Calculated properties

We ran DFT (PBE) on HfB (hafnium monoboride) in R-3m and found that its mass density is 11.79 g cm⁻³, its decomposition energy ΔEd (compound minus competing phases) is 29 meV atom⁻¹, its E_coh is 7.06 eV atom⁻¹ and its Fermi-level density of states is 0.32 per eV per atom. When HfB (cubic, Fm-3m) is measured, the density is 12.8 g/cm³.
We ran r2SCAN meta-GGA on Na2RuO3 in C2/m and found that its mass density is 4.86 g cm⁻³, its decomposition energy ΔEd (compound minus competing phases) is -14 meV atom⁻¹ and its E_coh is 4.36 eV atom⁻¹.
When Al5C3N in R-3m (spin-restricted) is calculated with r2SCAN meta-GGA, the mass density is 3.01 g cm⁻³ and the E_coh is 5.52 eV atom⁻¹. As measured, Al5C3N (P63mc) has a density of 3.039 g/cm³ (X-ray density, X-ray diffraction).
When BaPdSi in P2_13 is calculated with DFT (PBE), the mass density is 5.93 g cm⁻³, the decomposition energy ΔEd (compound minus competing phases) is -108 meV atom⁻¹, the E_coh is 4.13 eV atom⁻¹ and the Fermi-level density of states is 0.24 per eV per atom.
When NaTiCl5 in P1 is calculated with r2SCAN meta-GGA, the mass density is 1.91 g cm⁻³, the decomposition energy ΔEd (compound minus competing phases) is 29 meV atom⁻¹ and the E_coh is 3.64 eV atom⁻¹.
When Ti2NCl2 MXene is calculated with rev-vdW-DF2, the mass density is 3.96 g cm⁻³, the decomposition energy ΔEd (compound minus competing phases) is -46 meV atom⁻¹ and the Fermi-level density of states is 0.30 per eV per atom.
When AgSbTe2 (silver antimony telluride) in Fd-3m is calculated with DFT (PBE), the mass density is 7.03 g cm⁻³, the decomposition energy ΔEd (compound minus competing phases) is 12 meV atom⁻¹, the E_coh is 2.60 eV atom⁻¹ and the Fermi-level density of states is 0.26 per eV per atom. Measurements on AgSbTe2 (Fm-3m) find a density of 7.12 g/cm³ (X-ray density).
When LaNiSi2 in Cmcm is calculated with r2SCAN meta-GGA, the mass density is 5.85 g cm⁻³, the decomposition energy ΔEd (compound minus competing phases) is -25 meV atom⁻¹, the E_coh is 5.31 eV atom⁻¹ and the Fermi-level density of states is 0.41 per eV per atom.
We ran DFT (PBE) on Na2CdSn in P6_3/mmc and found that its mass density is 4.07 g cm⁻³, its decomposition energy ΔEd (compound minus competing phases) is -44 meV atom⁻¹, its E_coh is 1.74 eV atom⁻¹ and its Fermi-level density of states is 0.08 per eV per atom.
We ran DFT (PBE) on TiCoSi in Pnma and found that its mass density is 5.73 g cm⁻³, its E_coh is 5.77 eV atom⁻¹ and its Fermi-level density of states is 0.92 per eV per atom.
When NiRuAl2 in Fm-3m is calculated with r2SCAN meta-GGA, the mass density is 7.11 g cm⁻³, the E_coh is 5.27 eV atom⁻¹ and the Fermi-level density of states is 0.40 per eV per atom.
We ran DFT (PBE) on SmZn3 in Pnma and found that its mass density is 7.48 g cm⁻³, its decomposition energy ΔEd (compound minus competing phases) is -4 meV atom⁻¹ and its Fermi-level density of states is 0.54 per eV per atom.